Relaxed structures from a DFT study of In at the Σ5 (310)[001] symmetric tilt grain boundary in fcc Rh

They can include metastable forms and reference structures, such as a clean host or a free molecule. Learned potentials proposed many of the starting structures, and made any amorphous part.

A periodic cell (InRh151), relaxed in r2SCAN with the first 24 atoms held:
152
Lattice="7.6012 6.0093 0 -7.6012 6.0093 0 0 0 23.541" pbc="T T T"
Rh -1.9 2.79 0.584
Rh 1.9 2.79 0.584
Rh -1.9 8.799 0.584
Rh 1.9 8.799 0.584
Rh 0 0.885 0.99
Rh -3.801 6.894 0.99
Rh 0 6.894 0.99
Rh 3.801 6.894 0.99
Rh -5.701 5.105 1.767
Rh -1.9 5.105 1.767
Rh 1.9 5.105 1.767
Rh 5.701 5.105 1.767
Rh -1.9 2.1 21.774
Rh 1.9 2.1 21.774
Rh -1.9 8.109 21.774
Rh 1.9 8.109 21.774
Rh -3.8 3.89 22.551
Rh 0 3.889 22.551
Rh 3.8 3.89 22.551
Rh 0 9.899 22.551
Rh -5.701 5.795 22.957
Rh -1.9 5.795 22.957
Rh 1.9 5.794 22.957
Rh 5.701 5.795 22.957
Rh -3.801 3.293 2.264
Rh 0 3.293 2.26
Rh 3.801 3.293 2.263
Rh 0 9.302 2.261
Rh -5.698 7.504 2.849
Rh -1.901 7.505 2.849
Rh 1.901 7.505 2.849
Rh 5.703 7.505 2.848
Rh -3.801 5.685 3.48
Rh -0.002 5.686 3.478
Rh 3.8 5.685 3.481
Rh 0.001 11.695 3.477
Rh -1.899 3.878 4.104
Rh 1.9 3.878 4.104
Rh -1.901 9.888 4.104
Rh 1.898 9.887 4.104
Rh 0.004 2.082 4.676
Rh -3.801 8.088 4.683
Rh -0.005 8.091 4.677
Rh 3.8 8.089 4.677
Rh -5.701 6.296 5.258
Rh -1.902 6.296 5.258
Rh 1.893 6.299 5.255
Rh 5.707 6.299 5.254
Rh -3.802 4.482 5.877
Rh 0.001 4.48 5.877
Rh 3.798 4.488 5.866
Rh -0.004 10.49 5.877
Rh -1.903 2.667 6.49
Rh 1.904 2.671 6.502
Rh -1.91 8.681 6.503
Rh 1.898 8.677 6.491
Rh -0.006 0.878 7.066
Rh -3.804 6.892 7.089
Rh 0 6.887 7.065
Rh 3.797 6.885 7.075
Rh -5.702 5.086 7.646
Rh -1.906 5.087 7.647
Rh 1.906 5.085 7.643
Rh 5.687 5.086 7.643
Rh -3.803 3.257 8.268
Rh -0.005 3.278 8.268
Rh 3.798 3.286 8.304
Rh -0.001 9.287 8.268
Rh -5.712 7.461 8.904
Rh -1.897 7.461 8.905
Rh 1.898 7.46 8.905
Rh 5.696 7.461 8.905
Rh -3.804 5.627 9.473
Rh -0.003 5.686 9.466
Rh 3.798 5.672 9.507
Rh -0.004 11.694 9.465
Rh -1.905 3.848 9.973
Rh 1.854 3.885 9.987
Rh -1.86 9.895 9.986
Rh 1.898 9.857 9.973
Rh -0.001 2.08 10.773
Rh -0.002 8.09 10.773
Rh 3.799 8.092 10.793
In -3.806 8.033 11.012
Rh -5.762 6.116 11.191
Rh -1.847 6.117 11.19
Rh 1.882 6.193 11.191
Rh 5.714 6.194 11.191
Rh -1.897 3.25 12.35
Rh 1.889 9.258 12.35
Rh 1.82 3.297 12.371
Rh -1.828 9.306 12.37
Rh -3.807 5.147 12.777
Rh -0.014 5.168 12.829
Rh 3.794 5.164 12.781
Rh 0.002 11.178 12.828
Rh -5.711 6.949 13.53
Rh -1.899 6.949 13.53
Rh 1.894 6.943 13.54
Rh 5.697 6.943 13.54
Rh 3.797 8.745 14.037
Rh -3.804 8.765 14.024
Rh -0.021 2.739 14.069
Rh 0.012 8.749 14.069
Rh -5.696 4.538 14.634
Rh -1.913 4.538 14.635
Rh 1.899 4.54 14.652
Rh 5.694 4.54 14.651
Rh -0.001 0.341 15.267
Rh 3.798 6.349 15.261
Rh -3.804 6.355 15.25
Rh -0.005 6.35 15.267
Rh -1.908 2.14 15.892
Rh 1.904 2.143 15.882
Rh -1.907 8.153 15.882
Rh 1.904 8.15 15.891
Rh -3.803 3.933 16.464
Rh -0.004 3.935 16.468
Rh 3.798 3.936 16.468
Rh 0 9.944 16.469
Rh -5.701 5.725 17.038
Rh -1.907 5.725 17.039
Rh 1.896 5.726 17.048
Rh 5.7 5.726 17.047
Rh 0 1.522 17.663
Rh -3.804 7.531 17.66
Rh -0.005 7.532 17.663
Rh 3.798 7.53 17.665
Rh -1.902 3.327 18.285
Rh 1.899 3.328 18.284
Rh -1.902 9.337 18.284
Rh 1.899 9.337 18.286
Rh -3.803 5.116 18.859
Rh -0.004 5.117 18.862
Rh 3.798 5.117 18.863
Rh -0.001 11.126 18.862
Rh -5.704 6.909 19.434
Rh -1.905 6.909 19.433
Rh 1.895 6.909 19.436
Rh 5.699 6.91 19.436
Rh -0.002 2.704 20.064
Rh -3.802 8.712 20.062
Rh -0.002 8.713 20.065
Rh 3.799 8.713 20.065
Rh -5.701 4.515 20.691
Rh -1.901 4.515 20.691
Rh 1.9 4.513 20.691
Rh 5.701 4.514 20.691
Rh 0 0.301 21.279
Rh -3.801 6.309 21.276
Rh -0.001 6.31 21.279
Rh 3.8 6.308 21.276

A periodic cell (InRh151), relaxed in r2SCAN with the first 24 atoms held:
152
Lattice="7.6012 6.0093 0 -7.6012 6.0093 0 0 0 23.541" pbc="T T T"
Rh -1.9 2.79 0.584
Rh 1.9 2.79 0.584
Rh -1.9 8.799 0.584
Rh 1.9 8.799 0.584
Rh 0 0.885 0.99
Rh -3.801 6.894 0.99
Rh 0 6.894 0.99
Rh 3.801 6.894 0.99
Rh -5.701 5.105 1.767
Rh -1.9 5.105 1.767
Rh 1.9 5.105 1.767
Rh 5.701 5.105 1.767
Rh -1.9 2.1 21.774
Rh 1.9 2.1 21.774
Rh -1.9 8.109 21.774
Rh 1.9 8.109 21.774
Rh -3.8 3.89 22.551
Rh 0 3.889 22.551
Rh 3.8 3.89 22.551
Rh 0 9.899 22.551
Rh -5.701 5.795 22.957
Rh -1.9 5.795 22.957
Rh 1.9 5.794 22.957
Rh 5.701 5.795 22.957
Rh -3.801 3.299 2.264
Rh 0 3.3 2.263
Rh 3.8 3.299 2.259
Rh 0.001 9.309 2.26
Rh -1.899 1.505 2.849
Rh 1.902 1.502 2.848
Rh -1.899 7.513 2.848
Rh 1.902 7.512 2.848
Rh -3.801 5.696 3.478
Rh -0.002 5.697 3.477
Rh 3.803 5.697 3.475
Rh -0.004 11.707 3.475
Rh -1.901 3.892 4.105
Rh 1.9 3.892 4.103
Rh -1.901 9.901 4.107
Rh 1.899 9.902 4.103
Rh 0.001 2.097 4.68
Rh -3.801 8.108 4.673
Rh 0 8.108 4.674
Rh 3.8 8.106 4.679
Rh -5.702 6.319 5.249
Rh 1.9 6.318 5.25
Rh -1.902 6.313 5.254
Rh 5.7 6.314 5.255
Rh -3.803 4.505 5.876
Rh -0.001 4.505 5.876
Rh 3.794 4.508 5.879
Rh 0.003 10.517 5.877
Rh -1.903 2.694 6.497
Rh 1.899 2.692 6.497
Rh -1.903 8.721 6.478
Rh 1.896 8.702 6.497
Rh -0.003 0.905 7.073
Rh -3.803 6.918 7.07
Rh -0.006 6.918 7.07
Rh 3.796 6.915 7.072
Rh -5.712 5.119 7.637
Rh 1.905 5.119 7.637
Rh -1.903 5.12 7.662
Rh 5.698 5.122 7.658
Rh -3.803 3.312 8.275
Rh -0.004 3.313 8.275
Rh 3.792 3.317 8.278
Rh 0.001 9.326 8.278
Rh -1.905 7.535 8.844
Rh 1.894 1.505 8.91
Rh 1.896 7.514 8.91
Rh 5.697 7.481 8.899
Rh -3.832 5.701 9.449
Rh 0.024 5.701 9.448
Rh 3.793 5.714 9.499
Rh 0.001 11.723 9.498
Rh -1.904 3.853 9.964
Rh 1.884 3.917 9.997
Rh -1.905 9.91 10.002
Rh 1.909 9.926 9.995
Rh 0.004 2.101 10.771
Rh 3.792 8.11 10.771
Rh -3.848 8.199 10.758
Rh 0.041 8.203 10.761
Rh -5.697 6.226 11.186
In -1.903 6.234 11.223
Rh 1.889 6.227 11.186
Rh 5.698 6.218 11.186
Rh -1.903 3.206 12.349
Rh 1.889 3.208 12.361
Rh -1.904 9.21 12.363
Rh 1.906 9.218 12.36
Rh -3.853 5.088 12.834
Rh 0.043 5.085 12.836
Rh 3.797 5.108 12.758
Rh -0.01 11.117 12.758
Rh -5.715 6.902 13.547
Rh 1.905 6.904 13.547
Rh 5.696 6.9 13.541
Rh -1.905 6.918 13.651
Rh -0.008 2.692 14.049
Rh 3.803 8.703 14.048
Rh -3.811 8.717 14.054
Rh 0.003 8.718 14.053
Rh -1.904 4.495 14.633
Rh 1.908 4.494 14.647
Rh -1.905 10.505 14.63
Rh 1.885 10.504 14.647
Rh -0.007 0.303 15.263
Rh -3.817 6.309 15.273
Rh 0.011 6.31 15.274
Rh 3.802 6.313 15.262
Rh -1.901 2.105 15.891
Rh 1.898 2.105 15.893
Rh -1.901 8.141 15.923
Rh 1.901 8.114 15.893
Rh -3.803 3.904 16.468
Rh -0.002 3.904 16.468
Rh 3.794 3.906 16.467
Rh 0.003 9.916 16.467
Rh -1.903 5.7 17.044
Rh 5.698 5.693 17.043
Rh -5.711 5.695 17.051
Rh 1.905 5.696 17.05
Rh -0.005 1.496 17.664
Rh -3.807 7.507 17.671
Rh 0.002 7.508 17.671
Rh 3.801 7.506 17.664
Rh -1.902 3.307 18.284
Rh 1.898 3.305 18.288
Rh -1.902 9.317 18.292
Rh 1.901 9.315 18.289
Rh -3.803 5.099 18.862
Rh -0.002 5.099 18.862
Rh 3.801 5.096 18.865
Rh -0.004 11.107 18.865
Rh -5.706 6.893 19.439
Rh -1.904 6.893 19.438
Rh 1.899 6.893 19.439
Rh 5.697 6.894 19.436
Rh -0.003 2.691 20.063
Rh -3.803 8.7 20.069
Rh -0.001 8.701 20.069
Rh 3.799 8.7 20.064
Rh -5.701 4.506 20.694
Rh -1.9 4.506 20.691
Rh 1.899 4.507 20.693
Rh 5.701 4.507 20.693
Rh -0.001 0.294 21.279
Rh -3.801 6.302 21.278
Rh 0 6.302 21.278
Rh 3.801 6.302 21.279

A periodic cell (InRh151), relaxed in r2SCAN with the first 24 atoms held:
152
Lattice="7.6012 6.0093 0 -7.6012 6.0093 0 0 0 23.541" pbc="T T T"
Rh -1.9 2.79 0.584
Rh 1.9 2.79 0.584
Rh -1.9 8.799 0.584
Rh 1.9 8.799 0.584
Rh 0 0.885 0.99
Rh -3.801 6.894 0.99
Rh 0 6.894 0.99
Rh 3.801 6.894 0.99
Rh -5.701 5.105 1.767
Rh -1.9 5.105 1.767
Rh 1.9 5.105 1.767
Rh 5.701 5.105 1.767
Rh -1.9 2.1 21.774
Rh 1.9 2.1 21.774
Rh -1.9 8.109 21.774
Rh 1.9 8.109 21.774
Rh -3.8 3.89 22.551
Rh 0 3.889 22.551
Rh 3.8 3.89 22.551
Rh 0 9.899 22.551
Rh -5.701 5.795 22.957
Rh -1.9 5.795 22.957
Rh 1.9 5.794 22.957
Rh 5.701 5.795 22.957
Rh -3.799 3.3 2.26
Rh -0.001 3.3 2.26
Rh 3.801 3.298 2.264
Rh 0 9.308 2.265
Rh 1.901 1.503 2.849
Rh 1.902 7.511 2.847
Rh -1.899 1.503 2.854
Rh -1.899 7.512 2.851
Rh -3.801 5.698 3.478
Rh -0.002 5.698 3.479
Rh 3.8 5.697 3.477
Rh -0.001 11.707 3.477
Rh -1.902 3.894 4.103
Rh 1.898 3.894 4.101
Rh -1.902 9.897 4.107
Rh 1.9 9.903 4.101
Rh 0.004 2.1 4.68
Rh -3.802 8.104 4.683
Rh 0.001 8.105 4.683
Rh 3.796 8.109 4.681
Rh 5.7 6.322 5.24
Rh -5.702 6.31 5.257
Rh -1.902 6.317 5.26
Rh 1.899 6.31 5.256
Rh -3.801 4.507 5.878
Rh -0.003 4.508 5.878
Rh 3.797 4.504 5.877
Rh -0.001 10.512 5.877
Rh -1.904 2.705 6.5
Rh 1.882 2.69 6.481
Rh -1.903 8.708 6.518
Rh 1.913 8.7 6.481
Rh -0.003 0.909 7.07
Rh -3.802 6.91 7.079
Rh -0.007 6.911 7.08
Rh 3.796 6.918 7.07
Rh 5.697 5.136 7.605
Rh -5.707 5.12 7.654
Rh -1.903 5.106 7.657
Rh 1.899 5.121 7.655
Rh -3.813 3.31 8.282
Rh 0.005 3.311 8.282
Rh 3.765 3.298 8.261
Rh 0.028 9.31 8.263
Rh -5.679 7.517 8.915
Rh -1.905 7.457 8.902
Rh 1.869 7.517 8.915
Rh 5.697 7.508 8.907
Rh -3.815 5.696 9.51
Rh 0.007 5.696 9.51
Rh 3.772 5.777 9.472
Rh 0.022 11.786 9.473
Rh -1.904 3.896 9.998
Rh 1.922 3.905 10
In -1.906 9.931 10.028
Rh 1.872 9.914 9.999
Rh 0.015 2.138 10.774
Rh -3.837 8.048 10.839
Rh 0.033 8.047 10.834
Rh 3.782 8.147 10.771
Rh -5.719 6.203 11.201
Rh -1.904 6.198 11.193
Rh 1.912 6.203 11.201
Rh 5.697 6.292 11.2
Rh -1.905 3.204 12.357
Rh 1.885 3.229 12.362
Rh -1.903 9.198 12.433
Rh 1.908 9.238 12.362
Rh -3.8 5.116 12.773
Rh -0.013 5.115 12.773
Rh 3.799 5.118 12.785
Rh -0.012 11.125 12.784
Rh -5.71 6.911 13.546
Rh 1.9 6.91 13.546
Rh -1.905 6.888 13.557
Rh 5.696 6.907 13.569
Rh -0.006 2.704 14.051
Rh -3.823 8.712 14.053
Rh 0.015 8.713 14.054
Rh 3.799 8.713 14.051
Rh -1.904 4.492 14.634
Rh 1.894 4.503 14.636
Rh 1.898 10.512 14.635
Rh -1.904 10.51 14.656
Rh -0.004 0.305 15.268
Rh -3.806 6.313 15.262
Rh 0 6.313 15.263
Rh 3.799 6.314 15.268
Rh -1.901 2.113 15.899
Rh 1.895 2.109 15.893
Rh -1.902 8.12 15.889
Rh 1.903 8.118 15.893
Rh -3.803 3.906 16.467
Rh -0.002 3.906 16.467
Rh 3.795 3.906 16.469
Rh 0.002 9.915 16.47
Rh -5.703 5.697 17.044
Rh -1.904 5.697 17.04
Rh 1.896 5.697 17.045
Rh 5.697 5.698 17.05
Rh -0.002 1.498 17.666
Rh -3.803 7.508 17.662
Rh -0.002 7.507 17.663
Rh 3.798 7.507 17.666
Rh -1.902 3.308 18.287
Rh 1.898 3.308 18.287
Rh -1.902 9.317 18.284
Rh 1.9 9.318 18.288
Rh -3.802 5.1 18.862
Rh -0.004 5.099 18.862
Rh 3.798 5.1 18.864
Rh -0.003 11.109 18.864
Rh -5.704 6.895 19.436
Rh -1.904 6.895 19.434
Rh 1.896 6.895 19.436
Rh 5.697 6.896 19.439
Rh -0.001 2.692 20.064
Rh -3.802 8.7 20.063
Rh -0.002 8.7 20.063
Rh 3.798 8.701 20.065
Rh -5.701 4.507 20.692
Rh -1.901 4.507 20.692
Rh 1.9 4.507 20.692
Rh 5.701 4.507 20.692
Rh 0 0.294 21.277
Rh -3.801 6.303 21.277
Rh -0.001 6.303 21.277
Rh 3.8 6.303 21.278

A periodic cell (InRh151), relaxed in r2SCAN with the first 24 atoms held:
152
Lattice="7.6012 6.0093 0 -7.6012 6.0093 0 0 0 23.541" pbc="T T T"
Rh -1.9 2.79 0.584
Rh 1.9 2.79 0.584
Rh -1.9 8.799 0.584
Rh 1.9 8.799 0.584
Rh 0 0.885 0.99
Rh -3.801 6.894 0.99
Rh 0 6.894 0.99
Rh 3.801 6.894 0.99
Rh -5.701 5.105 1.767
Rh -1.9 5.105 1.767
Rh 1.9 5.105 1.767
Rh 5.701 5.105 1.767
Rh -1.9 2.1 21.774
Rh 1.9 2.1 21.774
Rh -1.9 8.109 21.774
Rh 1.9 8.109 21.774
Rh -3.8 3.89 22.551
Rh 0 3.889 22.551
Rh 3.8 3.89 22.551
Rh 0 9.899 22.551
Rh -5.701 5.795 22.957
Rh -1.9 5.795 22.957
Rh 1.9 5.794 22.957
Rh 5.701 5.795 22.957
Rh -3.8 3.297 2.268
Rh 0.001 3.299 2.263
Rh 3.8 3.298 2.265
Rh -0.001 9.308 2.262
Rh -1.898 1.503 2.847
Rh 1.9 1.504 2.849
Rh 1.9 7.512 2.847
Rh -1.9 7.513 2.85
Rh -3.802 5.697 3.475
Rh -0.001 5.699 3.475
Rh 3.799 5.695 3.481
Rh -0.002 11.708 3.476
Rh -1.895 3.895 4.107
Rh 1.9 3.891 4.108
Rh -1.902 9.902 4.108
Rh 1.894 9.904 4.107
Rh -0.001 2.095 4.683
Rh -3.8 8.104 4.682
Rh 0 8.105 4.683
Rh 3.8 8.114 4.66
Rh -5.702 6.314 5.255
Rh -1.902 6.314 5.253
Rh 1.9 6.317 5.258
Rh 5.698 6.316 5.258
Rh -3.803 4.505 5.881
Rh -0.01 4.505 5.87
Rh 3.799 4.505 5.892
Rh 0.007 10.515 5.869
Rh -1.909 2.692 6.497
Rh 1.902 2.693 6.5
Rh -1.908 8.701 6.499
Rh 1.903 8.701 6.498
Rh 0 0.906 7.075
Rh -3.804 6.899 7.073
Rh -0.008 6.916 7.075
Rh 3.797 6.924 7.063
Rh -5.7 5.109 7.649
Rh -1.909 5.109 7.649
Rh 1.876 5.107 7.635
Rh 5.719 5.108 7.636
Rh -3.804 3.3 8.293
Rh -0.004 3.319 8.267
Rh 3.797 3.277 8.287
Rh -0.003 9.328 8.267
Rh -1.88 1.518 8.911
Rh -5.704 7.505 8.91
Rh -1.908 7.505 8.911
Rh 1.871 7.528 8.911
Rh -3.804 5.712 9.499
Rh -0.009 5.716 9.489
Rh 0.003 11.725 9.49
In 3.795 5.696 9.602
Rh -1.902 3.913 10.007
Rh 1.819 3.884 10.012
Rh -1.828 9.894 10.012
Rh 1.896 9.921 10.007
Rh -0.007 2.109 10.775
Rh -3.803 8.138 10.774
Rh 0.001 8.12 10.773
Rh 3.797 8.219 10.843
Rh -5.705 6.225 11.189
Rh -1.902 6.226 11.189
Rh 1.798 6.234 11.232
Rh 5.793 6.232 11.231
Rh -1.882 3.213 12.367
Rh 1.892 3.218 12.37
Rh -1.898 9.228 12.37
Rh 1.877 9.223 12.368
Rh -3.807 5.118 12.761
Rh -0.028 5.101 12.796
Rh 3.794 5.131 12.786
Rh 0.017 11.111 12.797
Rh -5.703 6.908 13.545
Rh -1.908 6.907 13.545
Rh 1.9 6.907 13.571
Rh 5.692 6.906 13.57
Rh -3.804 8.719 14.044
Rh 3.798 8.713 14.039
Rh -0.001 2.702 14.057
Rh -0.006 8.712 14.056
Rh -1.913 4.5 14.639
Rh 1.895 4.501 14.641
Rh -1.904 10.51 14.641
Rh 1.904 10.509 14.639
Rh 0.001 0.307 15.268
Rh -3.803 6.317 15.261
Rh -0.007 6.316 15.267
Rh 3.797 6.317 15.271
Rh -1.902 2.117 15.897
Rh 1.902 2.111 15.891
Rh -1.904 8.12 15.891
Rh 1.9 8.127 15.897
Rh -3.803 3.907 16.468
Rh -0.003 3.908 16.468
Rh 3.799 3.908 16.467
Rh -0.001 9.917 16.469
Rh -5.702 5.699 17.043
Rh -1.905 5.699 17.043
Rh 1.895 5.7 17.045
Rh 5.699 5.7 17.045
Rh -0.001 1.5 17.666
Rh -3.803 7.509 17.664
Rh -0.003 7.509 17.666
Rh 3.798 7.509 17.668
Rh -1.902 3.309 18.287
Rh 1.899 3.309 18.285
Rh -1.902 9.319 18.285
Rh 1.899 9.319 18.288
Rh -3.802 5.1 18.864
Rh -0.004 5.101 18.863
Rh 3.798 5.101 18.861
Rh -0.001 11.11 18.863
Rh -5.704 6.896 19.436
Rh -1.904 6.897 19.436
Rh 1.897 6.895 19.437
Rh 5.698 6.896 19.437
Rh -0.002 2.692 20.065
Rh -3.802 8.701 20.063
Rh -0.002 8.702 20.065
Rh 3.799 8.701 20.066
Rh -5.702 4.508 20.693
Rh -1.9 4.507 20.693
Rh 1.9 4.507 20.691
Rh 5.701 4.507 20.692
Rh 0 0.294 21.277
Rh -3.801 6.303 21.277
Rh -0.001 6.304 21.278
Rh 3.8 6.304 21.277

A periodic cell (InRh151), relaxed in r2SCAN with the first 24 atoms held:
152
Lattice="7.6012 6.0093 0 -7.6012 6.0093 0 0 0 23.541" pbc="T T T"
Rh -1.9 2.79 0.584
Rh 1.9 2.79 0.584
Rh -1.9 8.799 0.584
Rh 1.9 8.799 0.584
Rh 0 0.885 0.99
Rh -3.801 6.894 0.99
Rh 0 6.894 0.99
Rh 3.801 6.894 0.99
Rh -5.701 5.105 1.767
Rh -1.9 5.105 1.767
Rh 1.9 5.105 1.767
Rh 5.701 5.105 1.767
Rh -1.9 2.1 21.774
Rh 1.9 2.1 21.774
Rh -1.9 8.109 21.774
Rh 1.9 8.109 21.774
Rh -3.8 3.89 22.551
Rh 0 3.889 22.551
Rh 3.8 3.89 22.551
Rh 0 9.899 22.551
Rh -5.701 5.795 22.957
Rh -1.9 5.795 22.957
Rh 1.9 5.794 22.957
Rh 5.701 5.795 22.957
Rh -3.8 3.297 2.265
Rh 0 3.299 2.265
Rh 3.8 3.299 2.261
Rh 0.001 9.308 2.262
Rh -1.899 1.502 2.849
Rh 1.901 1.502 2.847
Rh -1.9 7.508 2.85
Rh 1.901 7.511 2.848
Rh -3.802 5.693 3.481
Rh 0 5.693 3.481
Rh 3.797 5.696 3.479
Rh 0.002 11.707 3.479
Rh -1.901 3.889 4.11
Rh 1.9 3.885 4.106
Rh -1.901 9.909 4.091
Rh 1.898 9.893 4.106
Rh 0 2.093 4.681
Rh -3.803 8.101 4.68
Rh 0.001 8.1 4.68
Rh 3.8 8.102 4.682
Rh -5.712 6.307 5.247
Rh 1.911 6.307 5.247
Rh -1.902 6.311 5.266
Rh 5.7 6.316 5.261
Rh -3.803 4.496 5.881
Rh -0.001 4.496 5.881
Rh 3.797 4.501 5.878
Rh -0.001 10.511 5.878
Rh -1.903 2.675 6.499
Rh 1.898 2.693 6.506
Rh -1.903 8.716 6.453
Rh 1.897 8.702 6.506
Rh 0.001 0.898 7.083
Rh -3.833 6.894 7.06
Rh 0.025 6.894 7.06
Rh 3.791 6.907 7.085
Rh -1.904 5.074 7.648
Rh -5.696 5.118 7.657
Rh 1.888 5.118 7.657
Rh 5.698 5.102 7.658
Rh -3.812 3.297 8.286
Rh 0.005 3.298 8.286
Rh 3.782 3.339 8.281
Rh 0.012 9.347 8.28
Rh -5.684 7.494 8.925
In -1.905 7.513 8.93
Rh 1.875 7.494 8.925
Rh 5.697 7.498 8.911
Rh -3.828 5.657 9.545
Rh 0.021 5.657 9.543
Rh 3.801 5.713 9.5
Rh -0.006 11.724 9.5
Rh -1.903 3.885 9.995
Rh 1.918 3.889 10.014
Rh 1.876 9.898 10.012
Rh -1.904 9.967 10.041
Rh 0.003 2.12 10.783
Rh 3.793 8.129 10.784
Rh -3.849 8.12 10.879
Rh 0.04 8.123 10.875
Rh -5.728 6.207 11.2
Rh -1.904 6.152 11.239
Rh 1.919 6.208 11.199
Rh 5.698 6.253 11.202
Rh -1.904 3.222 12.359
Rh 1.879 3.24 12.373
Rh -1.904 9.233 12.37
Rh 1.913 9.247 12.372
Rh -3.824 5.118 12.782
Rh 0.01 5.118 12.784
Rh 3.801 5.129 12.768
Rh -0.015 11.138 12.768
Rh -5.71 6.92 13.546
Rh 1.899 6.921 13.545
Rh -1.905 6.915 13.558
Rh 5.696 6.92 13.553
Rh -3.807 8.72 14.044
Rh -0.001 8.72 14.045
Rh -0.009 2.713 14.054
Rh 3.801 8.723 14.054
Rh -1.905 4.509 14.634
Rh 1.899 4.511 14.641
Rh 5.696 4.507 14.632
Rh 1.892 10.52 14.64
Rh -0.004 0.315 15.263
Rh -3.805 6.324 15.262
Rh -0.001 6.324 15.263
Rh 3.798 6.324 15.263
Rh -1.901 2.119 15.895
Rh 1.899 2.118 15.89
Rh -1.902 8.131 15.89
Rh 1.9 8.128 15.89
Rh -3.803 3.915 16.466
Rh -0.002 3.915 16.467
Rh 3.798 3.913 16.465
Rh -0.002 9.923 16.465
Rh -5.705 5.705 17.042
Rh -1.904 5.706 17.041
Rh 1.898 5.705 17.043
Rh 5.697 5.702 17.04
Rh -0.002 1.504 17.663
Rh -3.804 7.514 17.662
Rh -0.002 7.514 17.663
Rh 3.798 7.514 17.663
Rh -1.902 3.314 18.285
Rh 1.899 3.314 18.285
Rh -1.902 9.322 18.284
Rh 1.899 9.323 18.285
Rh -3.803 5.105 18.861
Rh -0.003 5.105 18.861
Rh 3.799 5.104 18.861
Rh -0.003 11.113 18.861
Rh -5.705 6.899 19.435
Rh -1.904 6.899 19.435
Rh 1.897 6.899 19.436
Rh 5.697 6.899 19.435
Rh -0.001 2.695 20.063
Rh -3.803 8.703 20.063
Rh -0.002 8.704 20.063
Rh 3.798 8.704 20.063
Rh -5.701 4.509 20.692
Rh -1.901 4.509 20.691
Rh 1.9 4.509 20.691
Rh 5.701 4.509 20.691
Rh -0.001 0.296 21.276
Rh -3.801 6.305 21.277
Rh -0.001 6.305 21.277
Rh 3.8 6.305 21.277
